rVV10 predicts that TaCu [No. 129] has a near-Fermi-level density of states (DOS, window half-width ≈ 0.2 eV) of 0.763 states/eV per atom and an avg. Fermi velocity v_F of 4.520 10⁵ m/s.

HSE06+D3(BJ) predicts that the point defect Se_S (site 4 of 10) in Hf2Zr2NbS10 [No. 156] (sublattice concentration 1/30) has a near-Fermi-level density of states (DOS, window half-width ≈ 0.4 eV) of 0.154 states/eV per atom.

r2SCAN+rVV10 predicts that a neutral Fr vacancy in FrCoF3 [P63/mmc] (30-atom cell) has a calculated energy separation between the highest filled and lowest empty states of 0.000 eV.

DFT-PBEsol gives the point defect Ta_Al in ScAlO3 perovskite [No. 62] (with 25% tantalum) a calculated widest band gap in the vicinity of the Fermi level of 3.325 eV and a calculated energy separation between the highest filled and lowest empty states of 0.185 eV.